Computed values

r²SCAN run on amorphous gallium zinc oxide with an atomic Ga:Zn ratio of 2:1, O atom (neighbours Ga at 1.89 Å (which has 4 O), Ga at 1.95 Å (5 O), Ga at 1.98 Å (5 O); 3.2 Å from the defect) at an O vacancy holding one H (charge 0; as H on metal; the missing O was bonded to 2 Ga and 1 Zn; nearest metals Zn at 1.7 Å, Ga at 1.8 Å, Ga at 2.2 Å, Zn at 3.8 Å and Zn at 3.8 Å) (remark: a learned potential made the glass; the structure isn't a minimum in HSE06; it may ionize in a larger cell; this form is never the stable one in HSE06) finished: s-like net spin within the atom's PAW radius = 0.008 electrons, p-orbital spin population in the atom's PAW sphere = 0.052 electrons
r²SCAN run on amorphous Ga2O3, Ga atom (neighbours O at 1.80, 1.82, 1.85 and 1.92 Å; nearest metal Ga at 2.93 Å; 2.25 Å from the defect) at an O vacancy with one H 2.1 Å away (charge 0; as H on metal; the missing O was bonded to 3 Ga; the metals nearest to the vacant site are Ga at 1.1 Å, Ga at 1.8 Å, Ga at 3.0 Å, Ga at 3.5 Å and Ga at 3.7 Å) (remark: a learned potential made the glass; this form is never the stable one in HSE06) finished: s-like net spin within the atom's PAW radius = -0.001 electrons, p-orbital spin population in the atom's PAW sphere = -0.001 electrons, net spin of d character in the atom's projector augmented-wave sphere = 0.003 electrons
LAK on r²SCAN geometries run on amorphous indium gallium oxide with an atomic In:Ga ratio of 1:2, In atom (neighbours O at 2.13, 2.13, 2.13, 2.17, 2.34 and 2.51 Å; nearest metal Ga at 3.17 Å; 4.41 Å from the defect) at an O vacancy holding one H (charge 0; as H on metal; the missing O was bonded to 3 Ga; nearest metals Ga at 1.6 Å, Ga at 1.9 Å, Ga at 2.3 Å, In at 3.3 Å and In at 3.7 Å) (remark: a learned potential made the glass; it may ionize in a larger cell; this form is never the stable one in HSE06) finished: s-like net spin within the atom's PAW radius = 0.007 electrons, p-orbital spin population in the atom's PAW sphere = 0.001 electrons, net spin of d character in the atom's projector augmented-wave sphere = 0.000 electrons
LAK on r²SCAN geometries run on amorphous InGaZnO4 generated with a cooling rate of 3 K/ps, O atom (neighbours Zn at 1.85 Å (which has 3 O), In at 2.10 Å (4 O), Ga at 2.14 Å (5 O), In at 2.19 Å (6 O); 2.54 Å from the defect) at an O vacancy with one H 2.8 Å away (charge 0; as H on metal; the missing O was bonded to 1 Ga and 3 Zn; the metals nearest to the vacant site are Zn at 1.9 Å, In at 2.2 Å, Zn at 2.6 Å, Zn at 2.7 Å and Zn at 3.1 Å) (remark: a learned potential made the glass; it may ionize in a larger cell; this form is never the stable one in HSE06) finished: s-like net spin within the atom's PAW radius = 0.005 electrons, p-orbital spin population in the atom's PAW sphere = 0.045 electrons